Sn3AuBa [I4mm, No. 107] | mBEEF | density of states within about 0.2 eV of the Fermi energy: 0.263 states/eV per atom